Computed values

Ni3Ag3Sn2 (Pmm2) was studied in PET-OMat-S (machine-learned potential), where its incompressibility equals 103 GPa.
V4ZnPbC2 (P-6m2) was studied in MACE-MPA-0 (machine-learned potential), where its incompressibility equals 159 GPa.
Within MACE-MPA-0 (machine-learned potential), RuNiCo$_2$ (R3m) is found to have an incompressibility of 224 GPa.
Cu2CoAg (Pmmm) was studied in MACE-MPA-0 (machine-learned potential), where its incompressibility equals 118 GPa.
Within Stillinger-Weber (force field), HgCd$_2$SeTe$_2$ (Imm2) is found to have an incompressibility of 46 GPa.
Within CHGNet 0.3.0 (machine-learned potential), Ba$_2$BiSbO$_6$ (P4/mmm) is found to have an incompressibility of 128 GPa.
In3Al3As3Bi2Sb (Cm) was studied in MACE-MPA-0 (machine-learned potential), where its incompressibility equals 41 GPa.
Within rigid-ion Morse (force field), Mg$_2$Zn$_5$O$_7$ (R3m) is found to have an incompressibility of 142 GPa.